Computed values

[r²SCAN with half a core hole] a-InGaZnO (In:Ga:Zn = 1:4:1), O atom (neighbours Ga at 1.90 Å (which has 4 O), Ga at 1.93 Å (4 O), Ga at 1.94 Å (5 O)), pristine, quenched model 7, 1 eV broadening, energies calibrated against the measured ZnO peak (remark: such values missed their lab check; a learned potential made the glass): O K-edge onset energy (σ = 0.25 Mb) = 532.84 eV, center of gravity of the O K-edge absorption from 528 to 548 eV = 539.16 eV, O K-edge XAS peak position (1st of 2 peaks) = 537.2 eV, O K-edge absorption peak energy (2nd of 2 peaks) = 540.5 eV
[r²SCAN with half a core hole] low-density amorphous InGaZnO4 (5.24 g/cm³), O atom (of a hydroxyl; neighbours Ga at 1.94 Å (which has 4 O), Zn at 2.11 Å (4 O), In at 2.24 Å (6 O); H at 0.974 Å; 0.97 Å from the defect) at interstitial H (charge +1; as a hydroxyl; nearest metals Ga at 2.3 Å, Zn at 2.6 Å, In at 2.6 Å, Zn at 3.1 Å and Zn at 3.4 Å), broadening width 1 eV, energies corrected to reproduce the experimental peak in ZnO (remark: such values missed their lab check; a learned potential made the glass): O K-edge onset energy (σ = 0.25 Mb) = 534.84 eV, center of gravity of the O K-edge absorption from 528 to 548 eV = 540.34 eV, O K-edge XAS peak position (1st of 2 peaks) = 538.2 eV, O K-edge absorption peak energy (2nd of 2 peaks) = 542.4 eV
[LAK with a full core hole on r²SCAN geometries] amorphous Ga-Zn oxide (Ga:Zn = 1:2), O atom (neighbours Ga at 1.80 Å (which has 4 O), Zn at 1.91 Å (4 O), Zn at 1.92 Å (4 O)), defect-free, quenched sample 5, 1 eV broadening, energy scale calibrated to ZnO's measured peak (remark: such values missed their lab check; a learned potential made the glass): O K-edge onset energy (σ = 0.25 Mb) = 532.13 eV, center of gravity of the O K-edge absorption from 528 to 548 eV = 539.05 eV, O K-edge XAS peak position (1st of 2 peaks) = 533.7 eV, O K-edge absorption peak energy (2nd of 2 peaks) = 537.9 eV
[LAK with a full core hole on r²SCAN geometries] amorphous In-Zn oxide (In:Zn = 1:5), O atom (neighbours Zn at 1.88 Å (which has 3 O), Zn at 2.03 Å (4 O), Zn at 2.03 Å (5 O), In at 2.15 Å (6 O)), defect-free, quenched sample 6, 1 eV broadening, energy scale calibrated to ZnO's measured peak (remark: such values missed their lab check; a learned potential made the glass): O K-edge onset energy (σ = 0.25 Mb) = 531.66 eV, center of gravity of the O K-edge absorption from 528 to 548 eV = 538.81 eV, O K-edge XAS peak position (1st of 3 peaks) = 534.4 eV, O K-edge absorption peak energy (2nd of 3 peaks) = 538.1 eV, O K-edge photoabsorption peak location (no. 3 of 3) = 543.2 eV
[r²SCAN with a full core hole] amorphous oxide of In and Zn in the atomic ratio 5:1, O atom (neighbours Zn at 1.91 Å (which has 4 O), In at 2.11 Å (6 O), In at 2.15 Å (6 O)), defect-free melt-quenched model 5, after rearrangement to a lower-energy configuration, 1 eV broadening, energies calibrated against the measured peak of ZnO (remark: such values missed their lab check; a learned potential made the glass): O K-edge onset energy (σ = 0.25 Mb) = 531.65 eV, center of gravity of the O K-edge absorption from 528 to 548 eV = 538.18 eV, O K-edge XAS peak position (1st of 3 peaks) = 533.5 eV, O K-edge absorption peak energy (2nd of 3 peaks) = 537.5 eV, O K-edge photoabsorption peak location (no. 3 of 3) = 545.2 eV
[r²SCAN with a full core hole] amorphous oxide of Ga and Zn in the atomic ratio 2:1, O atom (neighbours Ga at 1.81 Å (which has 4 O), Zn at 1.93 Å (4 O), Zn at 1.93 Å (4 O)), pristine, quenched model 6, 1 eV broadening, energies calibrated against the measured ZnO peak (remark: such values missed their lab check; a learned potential made the glass): O K-edge onset energy (σ = 0.25 Mb) = 532.22 eV, center of gravity of the O K-edge absorption from 528 to 548 eV = 538.55 eV, O K-edge XAS peak position (1st of 2 peaks) = 535.0 eV, O K-edge absorption peak energy (2nd of 2 peaks) = 541.2 eV
[LAK with a full core hole on r²SCAN geometries] a-InGaZnO (In:Ga:Zn = 2:3:1), O atom (neighbours Ga at 1.80 Å (which has 5 O), In at 2.03 Å (6 O), In at 2.11 Å (6 O); 3.92 Å from the defect) at an O vacancy (charge 0; the missing O was bonded to 1 In, 1 Ga and 2 Zn; nearest metals Ga at 1.3 Å, Zn at 1.8 Å, Zn at 1.9 Å, In at 2.4 Å and In at 3.3 Å), broadening width 1 eV, energies corrected to reproduce the experimental peak in ZnO (remark: such values missed their lab check; a learned potential made the glass): O K-edge onset energy (σ = 0.25 Mb) = 532.26 eV, center of gravity of the O K-edge absorption from 528 to 548 eV = 538.87 eV, O K-edge XAS peak position (1st of 2 peaks) = 537.9 eV, O K-edge absorption peak energy (2nd of 2 peaks) = 545.5 eV
[r²SCAN with a full core hole] a-InGaZnO (In:Ga:Zn = 1:1:2), O atom (neighbours Zn at 1.97 Å (which has 4 O), Zn at 2.03 Å (4 O), In at 2.08 Å (5 O), In at 2.15 Å (5 O)), pristine, quenched model 8, 1 eV broadening, energies calibrated against the measured ZnO peak (remark: such values missed their lab check; a learned potential made the glass): O K-edge onset energy (σ = 0.25 Mb) = 531.68 eV, center of gravity of the O K-edge absorption from 528 to 548 eV = 538.59 eV, O K-edge XAS peak position (1st of 3 peaks) = 534.5 eV, O K-edge absorption peak energy (2nd of 3 peaks) = 538.6 eV, O K-edge photoabsorption peak location (no. 3 of 3) = 543.0 eV
[r²SCAN with a full core hole] amorphous Ga-Zn oxide (Ga:Zn = 5:1), O atom (neighbours Ga at 1.81 Å (which has 4 O), Ga at 1.82 Å (4 O), Zn at 2.09 Å (4 O)), defect-free, quenched sample 8, 1 eV broadening, energy scale calibrated to ZnO's measured peak (remark: such values missed their lab check; a learned potential made the glass): O K-edge onset energy (σ = 0.25 Mb) = 532.53 eV, center of gravity of the O K-edge absorption from 528 to 548 eV = 538.85 eV, O K-edge XAS peak position (1st of 2 peaks) = 534.7 eV, O K-edge absorption peak energy (2nd of 2 peaks) = 538.3 eV
[LAK with a full core hole on r²SCAN geometries] amorphous oxide of In and Ga in the atomic ratio 1:5, O atom (neighbours Ga at 1.85 Å (which has 5 O), Ga at 1.87 Å (4 O), Ga at 1.98 Å (5 O)), pristine, quenched model 5, 1 eV broadening, energies calibrated against the measured ZnO peak (remark: such values missed their lab check; a learned potential made the glass): O K-edge onset energy (σ = 0.25 Mb) = 532.55 eV, center of gravity of the O K-edge absorption from 528 to 548 eV = 539.03 eV, O K-edge XAS peak position (1st of 2 peaks) = 534.8 eV, O K-edge absorption peak energy (2nd of 2 peaks) = 539.5 eV
[r²SCAN with half a core hole] amorphous oxide of Ga and Zn in the atomic ratio 1:5, O atom (neighbours Ga at 1.92 Å (which has 4 O), Zn at 1.93 Å (4 O), Zn at 2.10 Å (4 O), Zn at 2.13 Å (4 O)), pristine, quenched model 5, 1 eV broadening, energies calibrated against the measured ZnO peak (remark: such values missed their lab check; a learned potential made the glass): O K-edge onset energy (σ = 0.25 Mb) = 532.18 eV, center of gravity of the O K-edge absorption from 528 to 548 eV = 538.83 eV, O K-edge XAS peak position (1st of 2 peaks) = 535.4 eV, O K-edge absorption peak energy (2nd of 2 peaks) = 541.6 eV
[LAK with a full core hole on r²SCAN geometries] amorphous In-Ga-Zn oxide (In:Ga:Zn = 3:2:1), O atom (neighbours Ga at 1.91 Å (which has 5 O), In at 2.06 Å (6 O), In at 2.18 Å (6 O), In at 2.32 Å (6 O); 2.36 Å from the defect) at an O vacancy (charge +2; the missing O was bonded to 3 In and 1 Zn; nearest metals In at 2.3 Å, In at 2.3 Å, Zn at 2.5 Å, In at 2.5 Å and Ga at 3.4 Å), 1 eV broadening, energy scale calibrated to ZnO's measured peak (remark: such values missed their lab check; a learned potential made the glass; includes a lasting rearrangement of the glass): O K-edge onset energy (σ = 0.25 Mb) = 532.19 eV, center of gravity of the O K-edge absorption from 528 to 548 eV = 538.84 eV, O K-edge XAS peak position (1st of 3 peaks) = 534.1 eV, O K-edge absorption peak energy (2nd of 3 peaks) = 539.4 eV, O K-edge photoabsorption peak location (no. 3 of 3) = 543.2 eV
[r²SCAN with half a core hole] a-InGaZnO (In:Ga:Zn = 2:1:1), O atom (of those within 4 Å) whose 1s level changes most at an O vacancy (charge 0) (remark: such values missed their lab check; a learned potential made the glass; some sites may ionize in a larger cell; some sites include a lasting rearrangement of the glass): ⟨E_onset⟩ of the O K edge (mean of 3 sites coordinated to 3 In, σ_abs = 0.25 Mb, broadening 1 eV, aligned to exp. ZnO peak) = 530.85 eV, mean O K-edge onset energy of the 3 sites coordinated by 3 In and 1 Zn (at a cross section of 0.25 Mb, 1 eV broadening, aligned to the experimental ZnO peak) = 531.17 eV, ⟨E_onset⟩ of the O K edge (mean of 3 sites coordinated to 4 In, σ_abs = 0.25 Mb, broadening 1 eV, aligned to exp. ZnO peak) = 531.08 eV, 3-site average of the K-shell photoabsorption threshold Eth of O in a coordination environment of 1 In, 1 Ga and 2 Zn (0.25 Mb crossing, 1 eV smearing, calibrated to the experimental ZnO peak position) = 531.68 eV, normalized first moment of the O K-edge absorption spectrum over 528–548 eV (1 eV broadening, calibrated to the measured ZnO peak, 33-site average) = 538.55 eV
[LAK with a full core hole on r²SCAN geometries] a-InGaZnO (In:Ga:Zn = 4:1:1), O atom (of a hydroxyl; neighbours In at 2.21 Å (which has 6 O), In at 2.25 Å (6 O), In at 2.30 Å (6 O); H at 1.018 Å; 1.02 Å from the defect) at interstitial H (charge +1; as a hydroxyl; nearest metals In at 2.5 Å, In at 2.6 Å, In at 2.6 Å, In at 2.7 Å and Ga at 2.8 Å), broadening width 1 eV, energies corrected to reproduce the experimental peak in ZnO (remark: such values missed their lab check; a learned potential made the glass): O K-edge onset energy (σ = 0.25 Mb) = 533.21 eV, center of gravity of the O K-edge absorption from 528 to 548 eV = 539.13 eV, O K-edge XAS peak position (1st of 2 peaks) = 534.8 eV, O K-edge absorption peak energy (2nd of 2 peaks) = 539.3 eV
[r²SCAN with half a core hole] amorphous oxide of In and Ga in the atomic ratio 1:2, O atom (neighbours Ga at 1.86 Å (which has 4 O), In at 2.02 Å (4 O), In at 2.34 Å (5 O); 1.7 Å from the defect) at an O vacancy (charge +2; the missing O was bonded to 2 In and 1 Ga; nearest metals In at 1.6 Å, Ga at 2.6 Å, In at 2.6 Å, Ga at 3.1 Å and Ga at 3.6 Å), broadening width 1 eV, energies corrected to reproduce the experimental peak in ZnO (remark: such values missed their lab check; a learned potential made the glass; includes a lasting rearrangement of the glass): O K-edge onset energy (σ = 0.25 Mb) = 531.13 eV, center of gravity of the O K-edge absorption from 528 to 548 eV = 538.54 eV, O K-edge XAS peak position (1st of 3 peaks) = 532.4 eV, O K-edge absorption peak energy (2nd of 3 peaks) = 535.1 eV, O K-edge photoabsorption peak location (no. 3 of 3) = 542.1 eV
[r²SCAN with a full core hole] amorphous oxide of In and Zn in the atomic ratio 2:1, O atom (neighbours Zn at 1.98 Å (which has 4 O), In at 2.11 Å (5 O), Zn at 2.14 Å (4 O), In at 2.19 Å (5 O)), pristine, quenched model 8, 1 eV broadening, energies calibrated against the measured ZnO peak (remark: such values missed their lab check; a learned potential made the glass): O K-edge onset energy (σ = 0.25 Mb) = 531.57 eV, center of gravity of the O K-edge absorption from 528 to 548 eV = 538.02 eV, O K-edge XAS peak position (1st of 4 peaks) = 533.3 eV, O K-edge absorption peak energy (2nd of 4 peaks) = 536.8 eV, O K-edge photoabsorption peak location (no. 3 of 4) = 540.1 eV, energy position of peak 4 of 4 in the O K-edge X-ray absorption near-edge structure = 546.0 eV
[r²SCAN with half a core hole] a-InGaZnO (In:Ga:Zn = 10:1:1), O atom (neighbours Ga at 1.90 Å (which has 4 O), In at 2.15 Å (5 O), In at 2.17 Å (5 O)), pristine, quenched model 7, 1 eV broadening, energies calibrated against the measured ZnO peak (remark: such values missed their lab check; a learned potential made the glass): O K-edge onset energy (σ = 0.25 Mb) = 531.42 eV, center of gravity of the O K-edge absorption from 528 to 548 eV = 538.45 eV, O K-edge XAS peak position (1st of 3 peaks) = 533.2 eV, O K-edge absorption peak energy (2nd of 3 peaks) = 537.3 eV, O K-edge photoabsorption peak location (no. 3 of 3) = 545.9 eV
[r²SCAN with a full core hole] amorphous oxide of In and Zn in the atomic ratio 1:1, O atom (neighbours Zn at 1.95 Å (which has 4 O), In at 2.07 Å (5 O), In at 2.13 Å (5 O); 3.56 Å from the defect) at an O vacancy (charge 0; the missing O was bonded to 1 In and 3 Zn; nearest metals In at 1.5 Å, Zn at 1.9 Å, Zn at 2.2 Å, Zn at 2.9 Å and Zn at 3.3 Å), broadening width 1 eV, energies corrected to reproduce the experimental peak in ZnO (remark: such values missed their lab check; a learned potential made the glass): O K-edge onset energy (σ = 0.25 Mb) = 531.04 eV, center of gravity of the O K-edge absorption from 528 to 548 eV = 538.49 eV, O K-edge XAS peak position (1st of 3 peaks) = 533.2 eV, O K-edge absorption peak energy (2nd of 3 peaks) = 536.7 eV, O K-edge photoabsorption peak location (no. 3 of 3) = 545.3 eV
[LAK with a full core hole on r²SCAN geometries] a-InGaZnO (In:Ga:Zn = 1:3:2), O atom (neighbours Ga at 1.83 Å (which has 4 O), Zn at 1.95 Å (4 O), Zn at 1.95 Å (4 O)), pristine, quenched model 5, 1 eV broadening, energies calibrated against the measured ZnO peak (remark: such values missed their lab check; a learned potential made the glass): O K-edge onset energy (σ = 0.25 Mb) = 532.00 eV, center of gravity of the O K-edge absorption from 528 to 548 eV = 538.67 eV, O K-edge XAS peak position (1st of 3 peaks) = 534.3 eV, O K-edge absorption peak energy (2nd of 3 peaks) = 537.5 eV, O K-edge photoabsorption peak location (no. 3 of 3) = 544.4 eV
[r²SCAN with a full core hole] amorphous oxide of In and Ga in the atomic ratio 2:1, O atom (neighbours In at 2.05 Å (which has 6 O), In at 2.12 Å (6 O), In at 2.17 Å (6 O), In at 2.65 Å (5 O); 2.75 Å from the defect) at an O vacancy (charge 0; the missing O was bonded to 2 In and 1 Ga; nearest metals In at 1.6 Å, Ga at 1.7 Å, In at 2.6 Å, In at 3.3 Å and In at 3.6 Å), broadening width 1 eV, energies corrected to reproduce the experimental peak in ZnO (remark: such values missed their lab check; a learned potential made the glass): O K-edge onset energy (σ = 0.25 Mb) = 531.16 eV, center of gravity of the O K-edge absorption from 528 to 548 eV = 538.17 eV, O K-edge XAS peak position (1st of 3 peaks) = 533.8 eV, O K-edge absorption peak energy (2nd of 3 peaks) = 536.7 eV, O K-edge photoabsorption peak location (no. 3 of 3) = 539.4 eV
[r²SCAN with a full core hole] amorphous oxide of In and Ga in the atomic ratio 1:1, O atom (neighbours Ga at 1.88 Å (which has 4 O), Ga at 1.95 Å (5 O), In at 2.09 Å (5 O)), pristine, quenched model 5, 1 eV broadening, energies calibrated against the measured ZnO peak (remark: such values missed their lab check; a learned potential made the glass): O K-edge onset energy (σ = 0.25 Mb) = 532.24 eV, center of gravity of the O K-edge absorption from 528 to 548 eV = 538.86 eV, O K-edge XAS peak position (1st of 3 peaks) = 534.2 eV, O K-edge absorption peak energy (2nd of 3 peaks) = 538.3 eV, O K-edge photoabsorption peak location (no. 3 of 3) = 540.6 eV
[r²SCAN with half a core hole] amorphous oxide of In and Zn in the atomic ratio 1:2, O atom (neighbours Zn at 1.99 Å (which has 4 O), In at 2.09 Å (6 O), In at 2.11 Å (5 O), In at 2.43 Å (6 O)), pristine, quenched model 7, 1 eV broadening, energies calibrated against the measured ZnO peak (remark: such values missed their lab check; a learned potential made the glass): O K-edge onset energy (σ = 0.25 Mb) = 531.23 eV, center of gravity of the O K-edge absorption from 528 to 548 eV = 538.68 eV, O K-edge XAS peak position (1st of 3 peaks) = 534.5 eV, O K-edge absorption peak energy (2nd of 3 peaks) = 537.9 eV, O K-edge photoabsorption peak location (no. 3 of 3) = 545.2 eV
[r²SCAN with a full core hole] a-InGaZnO (In:Ga:Zn = 1:2:1), O atom (neighbours Ga at 1.81 Å (which has 4 O), Zn at 1.83 Å (3 O), Zn at 1.96 Å (4 O); 2.87 Å from the defect) at an O vacancy (charge +2; the missing O was bonded to 1 In, 1 Ga and 1 Zn; nearest metals Zn at 2.4 Å, Ga at 2.8 Å, In at 2.9 Å, Ga at 3.1 Å and Ga at 3.2 Å), broadening width 1 eV, energies corrected to reproduce the experimental peak in ZnO (remark: such values missed their lab check; a learned potential made the glass): O K-edge onset energy (σ = 0.25 Mb) = 532.04 eV, center of gravity of the O K-edge absorption from 528 to 548 eV = 538.43 eV, O K-edge XAS peak position (1st of 3 peaks) = 535.0 eV, O K-edge absorption peak energy (2nd of 3 peaks) = 538.3 eV, O K-edge photoabsorption peak location (no. 3 of 3) = 544.0 eV
[r²SCAN with a full core hole] amorphous In-Ga-Zn oxide (In:Ga:Zn = 2:1:3), O atom (neighbours Zn at 1.91 Å (which has 4 O), Zn at 1.91 Å (4 O), In at 2.02 Å (5 O)), defect-free, quenched sample 5, 1 eV broadening, energy scale calibrated to ZnO's measured peak (remark: such values missed their lab check; a learned potential made the glass): O K-edge onset energy (σ = 0.25 Mb) = 531.62 eV, center of gravity of the O K-edge absorption from 528 to 548 eV = 538.41 eV, O K-edge XAS peak position (1st of 3 peaks) = 534.1 eV, O K-edge absorption peak energy (2nd of 3 peaks) = 536.2 eV, O K-edge photoabsorption peak location (no. 3 of 3) = 542.4 eV